Within DFT (LDA), the (0001) surface of GaP (gallium phosphide) (space group R-3m) (12.6 Å film) is found to have a surface energy per unit area of 1.67 J m-2. In experiments on GaP (F-43m), the surface energy is 2.6 J/m² (single crystal, (100) face, indentation bend fracture). the (100) Zr4CP4 surface (space group I4/mmm) (6.9 Å film) was studied in PET-MAD-S 1.6 (machine-learned potential), where its surface energy per unit area equals 0.92 J m-2. Within PBE+U, the (010) surface of ZrTiO4 (zirconium titanate) (space group P2_1/m) (7.7 Å film) (remark: doubtful: it includes the strain energy of another functional's geometry) is found to have a surface energy per unit area of 0.49 J m-2. Within DFT-PBE, the (100) TaNbN2 surface (space group Amm2) (4.4 Å film) is found to have a surface energy per unit area of 3.02 J m-2. the (100) Zn3SSe2 surface (space group Cmc2_1) (17.6 Å film) was studied in Stillinger-Weber (force field), where its surface energy per unit area equals 0.98 J m-2. the (100) Li2AgSb surface (space group Cmcm) (4.0 Å film) was studied in PET-OMat-S (machine-learned potential), where its surface energy per unit area equals 0.39 J m-2. Within DFT-PBEsol, the (11-20) HfTa surface (space group R-3m) (10.6 Å film) is found to have a surface energy per unit area of 2.11 J m-2. Within DFT-r2SCAN, the (110) surface of RuRhAl2 (space group P4/mmm) (6.3 Å film) is found to have a surface energy per unit area of 2.38 J m-2. Within DFT-PBE, the (100) TaAsP surface (space group C2/m) (8.0 Å film) (remark: doubtful: it includes the strain energy of another functional's geometry) is found to have a surface energy per unit area of 1.30 J m-2. The (11-20) surface of NaLuS2 (sodium lutetium sulfide) (space group R-3m) (3.8 Å film) was studied in SevenNet-0 (machine-learned potential), where its surface energy per unit area equals 0.64 J m-2. The (010) surface of ScTaO4 (space group P-1) (10.2 Å film) was studied in DFT-PBEsol, where its surface energy per unit area equals 1.93 J m-2. Within DFT-PBEsol, the (11-20) Ti2Pt2GeSi surface (space group R3m) (6.2 Å film) is found to have a surface energy per unit area of 2.22 J m-2.